Calculated properties

PBEsol gives the (010) surface plane of O2 Rh1 S2 W1 in Cmmm, orthorhombic (8.0 Å film) a DOS within ~0.2 eV of E$_F$ of 0.623 states/eV per atom. PBE gives C1 N2 Nb3 Ta3 in P3, trigonal a DOS within ~0.4 eV of E$_F$ of 0.335 states/eV per atom.